DFT results

| Formula | Space group | Functional | Elastic shear modulus [GPa] | Young's modulus E [GPa] | Transverse contraction ratio | Theoretical density [g/cm3] | Bulk modulus −V(∂P/∂V) [GPa] | Universal anisotropy factor A_U |
|---|---|---|---|---|---|---|---|---|
| Ca5NbN5 | Cm | r²SCAN | 42.2 | 110 | 0.30 | 3.36 | 92.4 | 0.41 |
| Ca2Zn4AlSi3 | #115 | r²SCAN | 44.9 | 112 | 0.25 | 4.18 | 74.6 | 0.17 |
| Ho3PON4 | #140 | r²SCAN | 131 | 321 | 0.23 | 9.49 | 195 | 0.11 |
| Ba4SrAl6 | #187 | r²SCAN | 16.8 | 42.3 | 0.26 | 3.78 | 28.9 | 0.27 |
| Cs2Be2S3 | #15 | r2SCAN+rVV10 | 7.5 | 20.0 | 0.33 | 3.15 | 19.1 | 3.4 |
| ScZrCo2 | #123 | r²SCAN | 71.6 | 179 | 0.25 | 6.59 | 121 | 0.03 |
| YB | #62 | r²SCAN | 51.6 | 129 | 0.25 | 4.52 | 83.5 | 0.75 |
| Ca2NiPdSn4 | #38 | r²SCAN | 29.0 | 75.6 | 0.31 | 6.65 | 62.4 | 0.92 |
| CuAgZnAl | #99 | r²SCAN | 31.8 | 87.3 | 0.37 | 7.70 | 111 | 25 |
| BiCo4O8 | #12 | r2SCAN+U | 70.9 | 180 | 0.27 | 6.29 | 127 | 1.3 |
| LaTaO4 | #15 | r²SCAN | 59.8 | 157 | 0.31 | 7.69 | 133 | 0.47 |
| CrNiRh6 | P4/mmm | r²SCAN | 140 | 352 | 0.26 | 11.3 | 242 | 0.43 |
| La3Pt2Ge4 | #12 | r²SCAN | 45.2 | 116 | 0.29 | 8.69 | 88.2 | 0.21 |
| Nb2Cr3Si | P63/mmc | r²SCAN | 128 | 325 | 0.27 | 7.48 | 240 | 0.02 |
| CaLaRu6B4 | #47 | r²SCAN | 93.8 | 246 | 0.31 | 8.60 | 216 | 0.21 |
| CuIn5Se8 | F-43m | r2SCAN+rVV10 | 21.0 | 56.9 | 0.36 | 5.99 | 65.4 | 2.3 |